According to rSCAN, MgGeBi2 [P4/mmm, No. 123] (remark: doubtful: it includes the strain energy of another functional's geometry) has a formation enthalpy of 0.20 eV/atom.
At the HSE06 level, Al6NP4As [P3m1, No. 156] (under 4 GPa) shows a calculated bandgap energy of 1.08 eV.
According to PBEsol+D3(BJ), C4H4O2 [P21, No. 4] (under 1.5 GPa) has an electron band mass of 1.71 m_e.
At the r2SCAN-L level, RuPd2NiSi4 [Pm, No. 6] (under uniaxial strain of +1% in the [010] direction) shows an average DOS within approximately ±0.2 eV of the Fermi level of 0.252 states/eV per atom.